formula  space group  case  functional  remark  result
freestanding (111)-oriented HfO₂ thin film 2 cation layers thick, cut from the ferroelectric orthorhombic Pca2_1 phase  -  polar c axis, 1×2 supercell, 1 O²⁻ added to the positive surface and as many removed from the negative surface per 90 Å² cell, surfaces labeled by the as-cut polarization  one-shot HSE06 on r2SCAN+rVV10 orbitals and geometries  not checked against measurements; the film left that phase as it relaxed, and what it became depends on the search; the k-mesh can miss a band edge  electron affinity (polarization's negative face) 1.97 eV
beta-Si3N4  P63/m  C on Si's site next to C on Si's site, net spin 1 μB at charge -1 and 0 μB at charge -2, in a metastable form at charge -2  DD-r2SCAN  one charge is never the lowest (negative U)  mass-weighted displacement ΔQ between the charge states (-1/-2) 1.46 amu^½ Å; largest displacement of an atom between the charge states (-1/-2) 0.26 Å